At the LAK level, the osmium silicide Os2Si3 in Pbcn shows an energy of formation of -0.4 eV per atom. Measurements on it find a formation enthalpy of -49.5 kcal/mol (298 K).
At the r2SCAN+D4 level, Heusler Ni2HfAl in Fm-3m shows a net moment of 0.0 μB per atom.